Substitutional P on the Rh site at the 1/2⟨110⟩ edge dislocation in Rh (Fm-3m) (1/2⟨110⟩(111) slip system, dislocation line along ⟨112⟩, one defect every 9.3 Å along the dislocation) was studied in DFT-PBEsol, where its distance from P to its nearest atom (in the bulk) equals 2.64 Å and its Löwdin charge of P (in the bulk) equals -0.13 e.